First-principles data

With DFT (r2SCAN), we obtain for the rhombohedral Hf7Ca2O16(11-23) surface [#148] a surface energy per unit area of 1.08 J/m2.
Calculations on monoclinic NaGeTaO5 [#15] with DFT (r2SCAN) yield a total magnetic moment per atom of 0.00 μB/atom.